When monoclinic VP2O7 (P2_1/c, no. 14) (-0.8% (001) biaxial strain) is calculated with DFT (PBEsol), the distance from O to its farthest first-shell neighbor is 1.605 Å and the out-of-plane strain ε⊥ for the (001) orientation is 0.069 %.
We ran r2SCAN meta-GGA on orthorhombic CaSnHf2O6 (Amm2, no. 38) and found that its ρ is 7.511 g/cm3, its mean nearest-neighbor separation is 2.099 Å, its a is 4.040 Å, its unit-cell parameter b is 8.033 Å, its c is 8.334 Å and its average nearest-neighbor distance at the 6-coordinate Sn site is 2.583 Å.
When SbB5N6 (P3m1) is calculated with DFT (PBEsol), the calculated band-gap energy is 0.00 eV.
When SiGe (P3m1) (+3% biaxial strain in the (11-20) plane) is calculated with MACE-MPA-0 (machine-learned potential), the atomic volume is 22.7 Å3/atom.